Computed values

[DFT (r2SCAN)] Sr3Al2Ge2 (space group Immm), (001) surface: work function = 1.82 eV
[DFT (r2SCAN)] monoclinic Pr2Rh2Cu(021) surface (space group C2/c): work function = 3.14 eV